DFT results

r2SCAN with half a core hole predicts that an O atom (neighbours Zn at 1.87 Å (which has 3 O), Zn at 1.98 Å (4 O), Zn at 2.08 Å (4 O), In at 2.20 Å (3 O); 2.55 Å from the defect) at an O vacancy (charge 0; the missing O was bonded to 3 In and 1 Zn; nearest metals In at 1.5 Å, In at 2.0 Å, Zn at 2.8 Å, In at 2.8 Å and In at 3.3 Å) in amorphous InGaZnO4 of low density (5.24 g/cm³) (1 eV broadening, energy scale calibrated to ZnO's measured peak) (remark: not checked against measurements; a learned potential made the glass) has a peak cross-section of the O K-edge absorption (1st of 5 peaks) of 0.89 Mb, a peak cross-section of the O K-edge absorption (2nd of 5 peaks) of 1.05 Mb, a peak cross-section of the O K-edge absorption (3rd of 5 peaks) of 0.91 Mb, a peak cross-section of the O K-edge absorption (4th of 5 peaks) of 0.71 Mb and a peak cross-section of the O K-edge absorption (5th of 5 peaks) of 0.49 Mb.